Simulation summary

With GGA-PBEsol, we obtain for α-trimagnesium diantimonide (+0.5% uniaxial strain along [0001]) (remark: doubtful) a lattice contribution to the c-axis thermal conductivity at 300 K of 1.932 W/(m K). When Mg3Sb2 (P-3m1) is measured, the thermal conductivity is 1.4 W/(m K) (300 K, lattice part, undoped p-type, approximate).
Calculations on ordered Cd₀.₄Hg₀.₄Zn₀.₂S in No. 160 with r²SCAN (remark: doubtful) yield a lattice contribution to the c-axis thermal conductivity at 300 K of 0.614 W/(m K).
With GGA-PBEsol, we obtain for Al₃P₂As in No. 119 (+1% biaxial strain in the (110) plane) (remark: doubtful) a lattice contribution to the c-axis thermal conductivity at 300 K of 30.15 W/(m K).
Calculations on magnesium diiodide in No. 166 with r2SCAN+D3(BJ) (remark: doubtful) yield a lattice contribution to the c-axis thermal conductivity at 300 K of 0.574 W/(m K).
Calculations on wurtzite zinc monoxide with r²SCAN (remark: doubtful) yield a lattice contribution to the c-axis thermal conductivity at 300 K of 53.81 W/(m K). In the lab, it shows a thermal conductivity of 54 W/(m K) (single crystal, along c, 300 K).
Calculations on Ag2HgSiS4 in I-42m with r²SCAN (remark: doubtful: two programs disagree under PBEsol) yield a lattice contribution to the c-axis thermal conductivity at 300 K of 0.401 W/(m K).
Calculations on CuAu-ordered Ga₀.₅Al₀.₅N (+3.38% shear strain between [100] and [001]) with GGA-PBEsol (remark: doubtful: two programs disagree under PBEsol) yield a lattice contribution to the c-axis thermal conductivity at 300 K of 106.2 W/(m K).
With r²SCAN, we obtain for Ga₆As₅Sb in No. 115 (remark: doubtful) a lattice contribution to the c-axis thermal conductivity at 300 K of 18.54 W/(m K).